First-principles data

According to MS1, neutral $\mathrm{V_{Si}}$ (next to 2 Cu and 1 Si) in Ba$_3$Cu$_2$Si$_4$ (C2/m) (27-atom host supercell) has a density of states within about 0.4 eV of the Fermi energy of 0.461 states/eV per atom.
According to LAK, MgYCoCu3 (R3m) has a density of states within about 0.4 eV of the Fermi energy of 0.621 states/eV per atom.
According to optB88-vdW, a neutral Te vacancy (site 1 of 3) in Mo2Re2S5Te3 (Pm) (48-atom cell) (remark: doubtful: the cells may differ in a second way, such as a distortion that only some of them made, so their differences needn't come from the stated change) has a density of states within about 0.4 eV of the Fermi energy of 0.392 states/eV per atom.
At the HSE06 hybrid DFT level, Sn$_2$SSe$_2$Te (Imm2) shows a density of states within about 0.4 eV of the Fermi energy of 0.075 states/eV per atom.
According to SG4, $\mathrm{Sc_{Zr}}$ (8-fold site) in Zr$_5$Pb$_3$ (P6$_3$/mcm) (1 in every 20 substituted) has a density of states within about 0.4 eV of the Fermi energy of 0.743 states/eV per atom.
According to OFR2, Ti$_3$Pt$_2$NiAl$_3$ (P$\bar{6}$2m) has a density of states within about 0.4 eV of the Fermi energy of 0.614 states/eV per atom.
According to HSE06 hybrid DFT, Ba$_2$Mg$_3$Ag (R$\bar{3}$m) has a density of states within about 0.4 eV of the Fermi energy of 0.761 states/eV per atom.
At the DFT (PBEsol) level, Hf substituting for Nb (next to 4 Mo and 4 Rh) in Nb4Mo3Rh (Pmmm) (1 in 16) shows a density of states within about 0.4 eV of the Fermi energy of 0.663 states/eV per atom.
At the HSE06 hybrid DFT level, $\mathrm{C_{N}}$ (site 2 of 8) in Hf$_2$ZrTi$_5$N$_8$ (R3m) (dopant: C, 4.17%) shows a density of states within about 0.4 eV of the Fermi energy of 0.295 states/eV per atom.
According to HISS, $\mathrm{Li_{Ga}}$ in CaZn$_3$Ga (I4mm) (1 in every 5 substituted) has a density of states within about 0.4 eV of the Fermi energy of 0.350 states/eV per atom.
At the AM05 level, $\mathrm{Al_{Mg}}$ (next to 2 Ag, 1 Au, 5 La and 4 Mg) in Mg$_4$La$_2$AuAg (Amm2) (1 in every 16 substituted) shows a density of states within about 0.4 eV of the Fermi energy of 0.637 states/eV per atom.
At the HSEsol level, $\mathrm{Au_{Mg}}$ in MgLaCuZn (F$\bar{4}$3m) (1 in every 8 substituted) shows a density of states within about 0.4 eV of the Fermi energy of 0.453 states/eV per atom.
At the mBEEF level, ZrAuIn (P6$_3$/mmc) shows a density of states within about 0.4 eV of the Fermi energy of 0.375 states/eV per atom.
According to HISS, $\mathrm{As_{Si}}$ (4-fold site) in Sr$_2$Cu$_4$ZnSi$_3$ (C222) (1 in every 9 substituted) has a density of states within about 0.4 eV of the Fermi energy of 0.316 states/eV per atom.
According to r2SCAN meta-GGA, Y$_4$CoCu$_3$ (Pmm2) has a density of states within about 0.4 eV of the Fermi energy of 0.797 states/eV per atom.
According to DFT (PBEsol), SnGe$_9$ (I$\bar{4}$m2) has a density of states within about 0.4 eV of the Fermi energy of 0.062 states/eV per atom.